Computed values

With SevenNet-0 (machine-learned potential), we obtain for CsCl-type ScMg a cell volume per atom of 23.3 Å3/atom.